Computed values

[r2SCAN+rVV10//rev-vdW-DF2] reaction W(Cp)* + O* → W* + cyclo[CH(O)CHCHCHCH]* on W(110) (remark: this method puts whole depositions too far uphill): ΔEr (each adsorbed species calculated separately) = 1.55 eV
[r2SCAN+rVV10] Ta(NtBu)(NMe2)3 adsorbed on α-cristobalite SiO2(101) with 4.9 single silanols per nm², molecularly adsorbed at 0.61 per nm² (remark: at best metastable, as a reacted form is lower in r2SCAN+rVV10): shortest Ta(adsorbate)-H(surface) bond length = 2.63 Å, smallest H-acceptor separation among surface-donated O-H···N hydrogen bonds = 1.66 Å, largest adsorption-induced change in Ta-N bond length = 0.031 Å, largest adsorption-induced change in C-N bond length = 0.019 Å